DFT results

1. monoclinic zirconia, (Ge_Zr–Al_Zr) defect complex: HSE06 (0/-) CTL above the VBM 1.03 eV, (0/-) CTL below the CBM 4.18 eV, (-/3-) CTL above the VBM 3.83 eV, (-/3-) CTL below the CBM 1.38 eV